Calculations on Mo diffusion along the (11-22)[1-100] symmetric tilt grain boundary in hcp Ru with RPBE (remark: the same calculation in r2SCAN missed its lab check) yield an energy barrier for migration along [1-100] of the pair formed by Mo on a Ru site and a Ru vacancy of 1.90 eV and an energy barrier for migration along [11-2-3] of the pair formed by Mo on a Ru site and a Ru vacancy of 1.25 eV.